K4Pr2Se2S5 (space group P2), gap: HSE06, wavelength: 589, thickness: 500 by r2SCAN with independent particles and HSE06's gap, at long wavelengths -> long-wave refractive index by independent particles 2.18, long-wave birefringence by independent particles 0.406
LaCuAs2 (space group P4/nmm) by DFT-r2SCAN -> net moment 0.00 μB per atom
BeGaAsTe (space group Pmn21) by DFT-r2SCAN -> electronic permittivity by r2SCAN 8.98
Tl2Mo4O13 (space group P63) by r2SCANh -> net moment 0.00 μB per atom
Ag2InAlTe4 (space group I-4) by DFT-r2SCAN -> energy of formation -0.41 eV per atom
Ra4ZrTi2SnO12 (space group R-3m) by DFT-HSE06 -> theoretical band gap 4.26 eV
wurtzite AlSb (space group P63mc) by DFT-r2SCAN -> energy of formation -0.26 eV per atom [experimental value: AlSb (cubic, F-43m): formation enthalpy -50.2 kJ/mol (298 K)]
CaHgO2 (space group Cmcm) by r2SCAN0 -> theoretical band gap 4.84 eV
InCl (space group Fm-3m), (210) surface plane by r2SCAN+rVV10 -> surface energy 0.12 J/m²
Co2(TeO3)F2 (space group Pnma) by r2SCAN+U -> density 5.47 g/cm³, energy above competing phases -21 meV/atom
MgZn2N2 (space group Pmma) by DFT-HSE06 -> theoretical least direct gap 0.91 eV, density 5.13 g/cm³
RbKBa2Ti2Nb2O12 (space group Pm) by DFT-r2SCAN -> energy of formation -3.07 eV per atom
VWO4 (space group Cmmm) by r2SCAN+U -> energy of formation -2.33 eV per atom
K2NaAgAl4S8 (space group P21/c) by r2SCAN+rVV10 -> lattice thermal conductivity in its best direction at 300 K by the Boltzmann equation in r2SCAN 0.87 W/(m K)
CuScTe2 (space group P3m1), temperature: 900, bands: hse06, carriers: electrons, doping: 19 by strained cells' stresses (r2SCAN) -> longitudinal modulus, as AMSET was given it 94 GPa
orthorhombic perovskite CaIrO3 by DFT-r2SCAN -> density 8.15 g/cm³, energy above competing phases 39 meV/atom, cohesive energy 5.41 eV/atom, states at Fermi level 0.32 per eV per atom